crystal; space group; system; theory; remark; result
zirconium vanadium oxide ZrVO4; P2/c; neutral O vacancy (3-fold site), simulation box of 24 atoms; PBEsol+U; -; "net μ_spin per cell 6 μ_B; largest single-site spin moment (m_max) 1.858 μ_B"
magnesium orthosilicate; P-3m1; In at the Si position, with 25% indium; DFT-PBEsol; -; "net μ_spin per cell 0.907 μ_B; largest single-site spin moment (m_max) 0.226 μ_B"
CuAu-ordered copper indium sulfide; -; Au at the In position, 1 out of 8; HLE17; doubtful: the moment doesn't fit the electron count, so bands are partly filled on this k-mesh; "net μ_spin per cell 0.885 μ_B; largest single-site spin moment (m_max) 0.096 μ_B"
D022 VPd3; I4/mmm; Ta at the vanadium position, 1 out of 8; TASK; doubtful; net μ_spin per cell 14.11 μ_B
YHBrI; -; neutral H vacancy in a sheet, simulation box of 36 atoms; vdW-DF2; -; net μ_spin per cell 1 μ_B
ordered In0.875Ga0.125Te0.25Se0.75; Pm; neutral In vacancy (site 2 of 7), simulation box of 32 atoms; rVV10; doubtful; "net μ_spin per cell 0.308 μ_B; largest single-site spin moment (m_max) 0.030 μ_B"
mullite-type Bi2Al4O9; -; Zn at the Bi position, 1 out of 4; WC; -; "net μ_spin per cell 0.975 μ_B; largest single-site spin moment (m_max) 0.169 μ_B"
Sr4AuN2I; R-3m; Te at the I position, 1 out of 4; AM05; doubtful: the moment doesn't fit the electron count, so bands are partly filled on this k-mesh; "net μ_spin per cell 0.556 μ_B; largest single-site spin moment (m_max) 0.095 μ_B"
intermetallic UNi4Sn; F-43m; neutral Ni vacancy, simulation box of 24 atoms; DFT-PBEsol; doubtful; net μ_spin per cell 2.472 μ_B
bismuth nitride BiN9; P-1; neutral Bi vacancy, simulation box of 40 atoms; r2SCAN+D3(BJ); -; "net μ_spin per cell 3 μ_B; largest single-site spin moment (m_max) 0.226 μ_B"
ZrS2I2; P-1; neutral I vacancy (site 2 of 2), simulation box of 30 atoms; r2SCAN+D3(BJ); -; "net μ_spin per cell 1 μ_B; largest single-site spin moment (m_max) 0.314 μ_B"
Zn3PBrI2; Pm; Ga substituting for Zn (site 3 of 3), 1 in 12; MVS; -; "net μ_spin per cell 0.999 μ_B; largest single-site spin moment (m_max) 0.307 μ_B"
chromium palladium oxide CrPd2O6; -; neutral Cr on the Pd site in a sheet, simulation box of 27 atoms; DFT-r2SCAN; -; "net μ_spin per cell 8 μ_B; largest single-site spin moment (m_max) 1.969 μ_B"
radium strontium fluoride RaSr2F6; I4/mmm; neutral interstitial H atom, simulation box of 36 atoms; r2SCAN+D4; -; "net μ_spin per cell 1 μ_B; largest single-site spin moment (m_max) 0.834 μ_B"
Rb3SbF6; R3; S at the F position (site 1 of 2), 1 out of 24; DFT-PBEsol; -; "net μ_spin per cell 1 μ_B; largest single-site spin moment (m_max) 0.251 μ_B"
ordered In0.5Ga0.5S0.125Se0.875; Cm; neutral In vacancy (site 2 of 4), simulation box of 48 atoms; DFT (LDA); doubtful; "net μ_spin per cell 0.106 μ_B; largest single-site spin moment (m_max) 0.041 μ_B"
Al4N3P; Pm; neutral F interstitial, 32-atom cell; AM05; doubtful; "net μ_spin per cell 0.027 μ_B; largest single-site spin moment (m_max) 0.003 μ_B"
eulytine (bismuth orthosilicate); -; vanadium at the Si position, 1 out of 6; BEEF-vdW; -; "net μ_spin per cell 1 μ_B; largest single-site spin moment (m_max) 0.876 μ_B"
monocalcium aluminate; P21/m; Na at the Al position (site 1 of 2), 1 out of 8; r2SCAN+rVV10; -; "net μ_spin per cell 2 μ_B; largest single-site spin moment (m_max) 0.529 μ_B"
CdIn2O4; I41/amd; Tl substituting for Cd, 1 in 4; BLYP; doubtful; "net μ_spin per cell 0.110 μ_B; largest single-site spin moment (m_max) 0.027 μ_B"
YScTa2O8; P2; neutral Ta vacancy (site 1 of 2), 24-atom cell; DFT-PBEsol; -; "net μ_spin per cell 5 μ_B; largest single-site spin moment (m_max) 0.723 μ_B"
aluminum tetraoxycarbide; Cmc21; H at the O position (site 2 of 3), 1 out of 16; r2SCAN+D3(BJ)-ATM; -; "net μ_spin per cell 1 μ_B; largest single-site spin moment (m_max) 0.081 μ_B"
NpSeO5; -; N at the O position (site 3 of 3) in a sheet, with 10% nitrogen; DFT-PBEsol; -; "net μ_spin per cell 1 μ_B; largest single-site spin moment (m_max) 0.606 μ_B"
Zn4S3Te; R3m; neutral Zn vacancy (site 1 of 4), 32-atom cell; DFT-r2SCAN; doubtful; "net μ_spin per cell 0.222 μ_B; largest single-site spin moment (m_max) 0.049 μ_B"
magnesium cadmium selenide MgCd2Se3; Cm; P at the Se position (site 2 of 6), 1 out of 12; r2SCAN+rVV10; doubtful: the moment doesn't fit the electron count, so bands are partly filled on this k-mesh; "net μ_spin per cell 0.770 μ_B; largest single-site spin moment (m_max) 0.276 μ_B"
ordered MoS0.5Te1.5; P-6m2; neutral interstitial S, simulation box of 48 atoms; r2SCAN+rVV10; doubtful; "net μ_spin per cell 0.197 μ_B; largest single-site spin moment (m_max) 0.078 μ_B"
ordered Sn0.4375Si0.5625; Cm; neutral Si vacancy (site 4 of 9), simulation box of 48 atoms; DFT (LDA); doubtful: a label or description may not fit the structure that was computed; "net μ_spin per cell 0.000 μ_B; largest single-site spin moment (m_max) 0.000 μ_B"
GaB4As5; Cm; Zn substituting for Ga, 1 in 5; PBEsol+D3(BJ); doubtful: the moment doesn't fit the electron count, so bands are partly filled on this k-mesh; "net μ_spin per cell 0.578 μ_B; largest single-site spin moment (m_max) 0.059 μ_B"
CsCrSe2; R-3m; Sb substituting for Se, 1 in 14; DFT-PBEsol; doubtful: the moment doesn't fit the electron count, so bands are partly filled on this k-mesh; "net μ_spin per cell 20.15 μ_B; largest single-site spin moment (m_max) 2.997 μ_B"
tungsten titanium vanadium oxide W2TiVO8; P2/m; neutral O vacancy (next to 2 Ti and 1 W), simulation box of 24 atoms; HSE12s; not the ground state; "net μ_spin per cell 8 μ_B; largest single-site spin moment (m_max) 1.952 μ_B"
Cu2CdSnTe4; I-42m; Mn substituting for Cu, 10% Mn; DFT-PBEsol; doubtful: the moment doesn't fit the electron count, so bands are partly filled on this k-mesh; "net μ_spin per cell 4.75 μ_B; largest single-site spin moment (m_max) 4.088 μ_B"
ordered Mg0.375Cd0.625Te; Pm; neutral Mg vacancy (site 3 of 3), simulation box of 32 atoms; DFT-r2SCAN; -; "net μ_spin per cell 2 μ_B; largest single-site spin moment (m_max) 0.381 μ_B"